Formula  Symmetry  Case  Method  Remark  Result  lab value
garnet-type {Lu12}[Al8](Al12)O48 doped with Ce  -  -  PBEsol  -  lattice constant of the host 11.835 Å  -
CuCdI3  P-31m  -  DD-r2SCANH with spin-orbit coupling  -  excess of the least direct gap over the band gap by DD-r2SCANH 0.12 eV  -
NaMgAlF6  Imma  element: Na, temperature: 600, vacancies: 2  PET-MAD, by classical dynamics  -  log10 of Na's tracer diffusion coefficient (or its upper limit) at 600 K with 2% of its sites empty, in dynamics under a universal potential -5.64 cm²/s; log10 of Na's ionic conductivity (or its upper limit) at 600 K with 2% of its sites empty, in dynamics under a universal potential -0.88 S/cm; activation energy of Na's diffusion with 2% of its sites empty, in dynamics under a universal potential 0.34 eV  -
(112)-oriented BaNiSn3 surface  I4mm  spin polarization neglected  r²SCAN  -  surface energy 0.64 J/m²  -
Pt/Ni/Ru(0001) surface (T = 200 °C)  -  -  VASP (RPBE)  -  lowest exchange energy with the second layer 0.29 eV; M-CO stretch of atop CO 456 cm⁻¹; C-O stretch of atop CO 2074 cm⁻¹; desorption temperature 272 K; CO coverage 0.007 ML  -
Ni2Sn  P63/mmc  -  r²SCAN  -  volume 13.6 Å³ per atom  -
NiRh2Sb3Te3  Pmn21  -  r²SCAN  -  energy of formation -0.43 eV per atom  -
ZnO, doped with 10^20 cm⁻³ Li, grown at 1300 °C with anion share 1 and 10^−0.5 bar of hydrogen  -  -  HSE (33% exact exchange) with charged-cell correction  hydrogen from H2 or its compound with the anion, whichever gives it the lower chemical potential  acceptor level 0.499 eV  -
BaPbTi2O6  P4mm  -  r²SCAN  -  net moment 0.00 μB per atom  -
SrAlSiN3  Cc  -  r²SCAN  -  density 4.18 g/cm³; energy above competing phases 5 meV/atom; cohesive energy 5.54 eV/atom  SrAlSiN3 (orthorhombic, Cmc21): density 4.145 g/cm³ (calculated from X-ray cell)
Cr2IBrCl2  Pm  -  r2SCAN+rVV10  -  density 3.96 g/cm³; energy above competing phases 29 meV/atom; cohesive energy 3.27 eV/atom  -
Tl2PdCl3F  Amm2  -  r2SCAN+rVV10  -  calculated band gap 1.04 eV  -